Simulation summary

Calculations on the reaction [C2H2O2]H* + RuO4 → [C2H2O2]ORuO2(OH)* at a full inhibitor layer of acetic acid (bound by AcOH → C2H3O2* + ½ H2; 7.6 per nm²) on bare Ru(0001) (1.57 nm² cell, gas at 10 Pa) with transition-state theory on r2SCAN+rVV10 (remark: not checked against measurements; each molecule is taken to wait as the bound ion; from a constrained structure, not a true saddle; the adsorbed precursor is ionized, so this holds only at about one per cell; with estimated vibrations) yield a Arrhenius activation energy of the reaction from the adsorbed state (250 °C) of 1.31 eV, a log10 of the prefactor of the reaction from the adsorbed state in s⁻¹ (250 °C) of 11.4, a log10 of the rate constant of the reaction from the adsorbed state in s⁻¹ (250 °C) of -1.2 and a log10 of the forward rate per site in s⁻¹, ignoring the reverse reaction (250 °C) of -2.4.